When BaZrO₃ (I4/mcm) (biaxially strained by -1.5% in the (001) plane) is calculated with PBEsol, the strain perpendicular to the (001) plane is 0.942 %.